Simulation summary

B3LYP-D4/C-PCM gives the first intermediate in the aqueous cleavage of the Si-C bond of SiF3-CH3 (a cluster model of a low-k organosilicate) by water (helped by ethylenediamine) (3 further explicit waters, etchant at 1 mol/L, associative path; at this point: adduct) a length of the Si–C bond to the leaving group of 1.869 angstrom, a new Si–O bond length of 1.674 angstrom and an angle θ between the newly formed bond and the bond to the leaving group (LG) of 122 degrees.

transition-state theory on HSE06-D3(BJ)//r²SCAN+rVV10 with a ωB97M-V cluster correction predicts that the reaction CH3* + H* → CH4(g) (recombinative desorption) at two neighbouring atoms of a step's edge (Si-CH3 and Ge-H) on otherwise H-covered Si(001)-2×1 with unrebonded SB steps (4.73 nm² cell) (remark: r2SCAN+rVV10 missed its lab check on barriers; a spin crossing wasn't calculated; a state with two lone dangling bonds may have a lower, spin-polarized form) has a base-10 logarithm of the barrier-crossing rate constant in s⁻¹ at 400 °C of -8.9, a base-10 logarithm of the barrier-crossing rate constant in s⁻¹ at 600 °C of -3.8, a base-10 logarithm of the barrier-crossing rate constant in s⁻¹ at 800 °C of -0.7 and a base-10 logarithm of the barrier-crossing rate constant in s⁻¹ at 1000 °C of 1.5.

RPBE on rescaled r²SCAN geometries gives one Cl atom captured by the Rh monovacancy in RhAl [Pm-3m] (Cl next to 8 Al and 5 Rh, including the vacancy's formation, Cl taken from HCl with release of H2, removed Rh referred to the pure element) (remark: not checked against measurements) a dissolution energy neglecting zero-point vibrations of 5.52 eV and a zero-point-corrected dissolution energy (zero-point term from r²SCAN) of 5.50 eV.

DD-PBE0 on HSE06 geometries gives the complex formed by an interstitial oxygen atom and phosphorus incorporated on the silicon sublattice (O$_{i}$–P$_{Si}$) in β-Si$_{3}$N$_{4}$ (charge 0, spin 1/2, about Cs symmetry, nucleus: Si with 4 N at 1.73 to 1.74 Å, 3.35 Å from the atom with the most spin, mean of 2 alike) an atomic spin population (Voronoi partitioning) of 0.000 electrons.

DFT-PBEsol gives an uncharged 180° domain wall in an NbOI2-type monolayer of NbOI2 (at +2% strain along the metal-oxygen chain axis with the other axis held, started within a pair of chains, two walls per 2 cells) (remark: not checked against measurements; the wall may be at a saddle, and functionals differ widely) a σ$_{DW}$ (negative if stripe domains are more stable) of 0.84 meV/Å and a maximum polar displacement between domain walls normalized to the single-domain value of 0.98.

r²SCAN + transition-state theory with a kT/h prefactor predicts that an O vacancy near the interface of amorphous Al$_{2}$O$_{3}$ on cubic bixbyite In$_{2}$O$_{3}$(001) (2.5 Å into the bixbyite In2O3 from interface 2, total charge 0, reaction: the O vacancy + H2 → 2 H on its cations) (remark: one path at one site in one model; not checked against measurements) has an order of magnitude, log10(k/s⁻¹), of the forward rate with zero-point vibrational energy correction at 125 °C of 10.5, an order of magnitude, log10(k/s⁻¹), of the forward rate with zero-point vibrational energy correction at 400 °C of 11.7, a decadic logarithm of the ZPVE-corrected rate constant of the reverse reaction in s⁻¹ at 125 °C of -2.3 and a decadic logarithm of the ZPVE-corrected rate constant of the reverse reaction in s⁻¹ at 400 °C of 4.1.

PBEsol (partly with r²SCAN force constants) + T-matrix and Boltzmann transport predicts that antimony incorporated on the aluminum sublattice (SbAl) in sapphire (Al$_{2}$O$_{3}$) (charge -2, Sb relaxed off the site, no free-carrier scattering, 1e20 defects/cm³) (remark: the same calculation in r2SCAN missed its lab check on dopants that give free carriers; the defect's scattering is probably a little low; the change in the bonds probably reaches beyond the atoms calculated) has an avg. phonon-defect relaxation rate 1/τ$_{def}$ (f = 2 THz) of 4.7 ns⁻¹, an avg. phonon-defect relaxation rate 1/τ$_{def}$ (f = 3 THz) of 62 ns⁻¹, an avg. phonon-defect relaxation rate 1/τ$_{def}$ (f = 4 THz) of 520 ns⁻¹, an avg. phonon-defect relaxation rate 1/τ$_{def}$ (f = 6 THz) of 280 ns⁻¹, an avg. phonon-defect relaxation rate 1/τ$_{def}$ (f = 8 THz) of 240 ns⁻¹ and an avg. phonon-defect relaxation rate 1/τ$_{def}$ (f = 12 THz) of 280 ns⁻¹.

HISS + transition-state theory with a kT/h prefactor predicts that V_O defect in the interface region of a-HfO$_{2}$ on a-In$_{3}$GaZn$_{2}$O$_{8}$ (6.3 Å into the amorphous In3GaZn2O8 from interface 2, total charge 0, reaction: the O vacancy + H2 → 2 H on its cations) (remark: one path at one site in one model; may include a change elsewhere in the stack; not checked against measurements) has an order of magnitude, log10(k/s⁻¹), of the forward rate with zero-point vibrational energy correction at 125 °C of 4.2, an order of magnitude, log10(k/s⁻¹), of the forward rate with zero-point vibrational energy correction at 400 °C of 8.0, a decadic logarithm of the ZPVE-corrected rate constant of the reverse reaction in s⁻¹ at 125 °C of -2.7 and a decadic logarithm of the ZPVE-corrected rate constant of the reverse reaction in s⁻¹ at 400 °C of 3.9.